Calculated properties

| formula | theory | remark | density (d) [g/cm^3] | average atomic coordination | average bond length [Å] | energy of formation from the elements [eV per atom] |
|---|---|---|---|---|---|---|
| non-crystalline Co67B24Si9 | r2SCAN meta-GGA | a learned potential made the glass | 7.800 | 11.8 | 2.375 | -0.0599 |